Simulation summary

When a (111) superlattice of perovskite CaTiO3 and CaHfO3 (3 and 1 cation planes in turn, stress-free, space group P21/c) is calculated with DFT-LDA (remark: not checked against measurements), the computed energy band gap is 2.7 eV.
When gaseous In(hfac) (name: (hexafluoroacetylacetonato)indium) is calculated with binary-encounter-Bethe (BEB) theory on Hartree-Fock orbitals with an ωB97M-V threshold (remark: this method missed its lab check), the total electron-impact ionization cross section at the peak is 18.8 Å².
When the band of the bend of CH bonded to two C and Ru (mixed with the C-C stretch of CH bonded to two C and Ru; the highest in wavenumber of 6 such; 2 modes per cell) at the reacting site after the step RuCp2 → Ru(C5H5)* + C5H5* on uncovered (110) face of molybdenum (A_cell = 1.1 nm²) is calculated with rev-vdW-DF2 (remark: such values missed their lab check in r2SCAN+rVV10; the product may have lower forms), the intensity-weighted mean harmonic frequency is 1407 cm-1.
When hydrolysis of the In–N bond in the InN cluster model In(OH)F(H2O)-NHIn(OH)2(H2O) by H2O in aqueous solution (3 extra explicit H2O, pure water, hydrolysis reaction) is calculated with ωB97M-V/C-PCM//B3LYP-D4 (remark: this method missed its lab check; the metal has fewer neighbors than in many solids, so may react far more easily than its film; the metal may hold too few waters; ωB97M-V's barriers on metals are below measured ones; forms with a further bridge, which can be much lower, were left out), the free energy of activation ΔG_act (25 °C, max. rise from reactants or any prior minimum) is 66.1 kJ mol⁻¹ and the log10 of the Eyring rate constant per bond (s⁻¹) in pure water at 25 °C is 1.2.